First-principles data

Calculations on the Va_Se⁰ defect (next to 1 Sn and 2 Zr) in Hf2ZrSn2Se10 (space group P-1, no. 2) (pure-element reservoirs, 30-atom supercell) with HSE06+D3(BJ) (remark: doubtful: it includes the strain energy of another functional's geometry) yield a defect formation energy of 1.88 eV.
With HSE06, we obtain for the Al_Ga⁰ defect (site 2 of 2) in ordered Ga1.5Al0.5NP (space group Amm2, no. 38) (pure-element reservoirs, 32-atom supercell) (remark: doubtful: it includes the strain energy of another functional's geometry) a defect formation energy of -1.08 eV.
Calculations on a neutral He interstitial in BaMn2Sn2 (space group I4/mmm) (25-atom cell, from the pure elements) with r2SCAN yield a defect formation energy of 1.41 eV.
With r²SCAN+D3(BJ), we obtain for the Se_S⁰ defect (site 2 of 7) in TaW3S7Se (space group Pm, no. 6) (pure-element reservoirs, 24-atom supercell) a defect formation energy of 0.54 eV.
With PBEsol, we obtain for a neutral Ag-on-Mg antisite (next to 4 Ag, 7 Mg and 3 Rh) in Mg6RhAg2 (space group P-3m1) (36-atom cell, from the pure elements) a defect formation energy of 0.66 eV.
Calculations on a neutral Cr vacancy in VCrMnSi (space group F-43m) (32-atom cell, from the pure elements) with r2SCAN (remark: doubtful) yield a defect formation energy of 0.58 eV.
With PBEsol, we obtain for the O_i⁰ defect in LaIrZn11 (space group P-1, no. 2) (pure-element reservoirs, 26-atom supercell) a defect formation energy of -2.41 eV.
Calculations on a neutral Al-on-Mo antisite (next to 9 Al and 3 Ni) in Mo2NiAl9 (space group P1) (36-atom cell, from the pure elements) with r2SCAN yield a defect formation energy of -0.16 eV.
With HSE06, we obtain for the Sb_In⁰ defect in ordered In0.25Al0.75As0.5Sb0.5 (space group Cmm2, no. 35) (pure-element reservoirs, 32-atom supercell) (remark: doubtful: it includes the strain energy of another functional's geometry) a defect formation energy of 1.86 eV.
Calculations on the Va_Ge⁰ defect (next to 2 Ge and 2 Si) in Sn5Ge4Si3 (space group Cm, no. 8) (pure-element reservoirs, 36-atom supercell) with PET-OMat-S (machine-learned potential) yield a defect formation energy of 0.46 eV.
Calculations on the Ge_Mg⁰ defect in MgLaRu2Ge2 (space group P4mm, no. 99) (pure-element reservoirs, 24-atom supercell) with PET-OMat-S (machine-learned potential) yield a defect formation energy of 0.68 eV.
With r2SCAN, we obtain for the Al_Ti⁰ defect (site 1 of 2) in Ti4AlAsN2 (space group P-6m2, no. 187) (pure-element reservoirs, 32-atom supercell) a defect formation energy of 2.56 eV.